{"formula": "ScPS", "sg": "P4/nmm", "xc": "r²SCAN", "mass density [g/cm3]": 3.600, "average nearest-neighbor distance [Å]": 2.562, "lattice parameter a [Å]": 3.511, "lattice parameter c [Å]": 8.083, "P-site bond length averaged over the 4 nearest neighbours [Å]": 2.482}